Computed values

With r²SCAN+rVV10, we obtain for Bi2I5Cl (Cm, No. 8) an energy of formation of -0.62 eV/atom.

Calculations on potassium hexafluoroaluminate (R-3, No. 148) with r²SCAN yield an energy of formation of -3.43 eV/atom. When K3AlF6 (I41/a) is measured, the formation enthalpy is -3358.1 kJ/mol, or -3.4804 eV/atom.

With HSE, we obtain for Cu3Ga3Se4S2 (C222) an energy of formation of -0.66 eV/atom.

Calculations on KAg2Sn2 (I4/mmm) with GGA-PBEsol yield an energy of formation of -0.09 eV/atom.